Simulation summary

Within DFT (PBEsol), the band of the wag of BH2 bonded to two Ge (one mode per cell) at the reacting site after the step B2H6(g) → BH3* + BH3(g) (at two bonded surface atoms (bare Ge and bare Ge)) on otherwise H-passivated (110) surface of Ge (computational cell 1.4 nm² in area) (remark: not checked against measurements; the product may have lower forms) is found to have an infrared intensity I⊥ (per cell, field perpendicular to the surface plane) of 0.0 km/mol.